DFT results

compound, space group, system, method, remark, result
La2O7Pt2, Fd-3m, temperature: 600 K, r²SCAN, -, median mean free path (MFP) of heat-conducting phonons 48 nm; median speed of heat-carrying phonons 2.7 km/s; median relaxation time of heat-carrying phonons 20 ps
AgGaS4Sn, I-4, -, r2SCAN+rVV10 and r2SCAN, signs depend on the cell's orientation, piezoelectric matrix element e14 (stress-charge form) -0.26 C/m2; piezoelectric matrix element e15 (stress-charge form) -0.03 C/m2; piezoelectric matrix element e31 (stress-charge form) 0.05 C/m2; piezoelectric matrix element e36 (stress-charge form) -0.27 C/m2
C12H16CoN2O8, Imm2, -, HSE06, -, ion-clamped dielectric constant 2.73; index of refraction 1.65; birefringence Δn 0.171; optical reflectivity at photon energies below E_g 0.060; electronic polarisability 29.5 Å³ per formula unit
PSbZr2, P63/mmc, -, PBEsol with spin–orbit coupling, -, ρ(300 K) 30.0 micro-ohm cm
ilmenite cadmium titanate, -, -, r²SCAN, -, heat capacity per unit mass at constant volume and 298 K 0.466 J/g·K
As2FeInO8, I-4m2, -, r2SCAN+U and HSE06, -, maximum polar LO phonon wavenumber 951 cm-1
half-Heusler RuTeZr, -, -, r²SCAN, signs depend on the cell's orientation, Pockels tensor component r41 (electronic part) 0.78 pm/V
sodium manganese trichloride (NaMnCl3), R-3, temperature: 300 K, r2SCAN+U, -, intragranular κ_lat along the a axis (grain size 100 nm) 1.2 W/m-K; lattice thermal conductivity κ_L of an individual 100 nm crystallite along the b axis 1.2 W/m-K; intragranular κ_lat along the c axis (grain size 100 nm) 0.96 W/m-K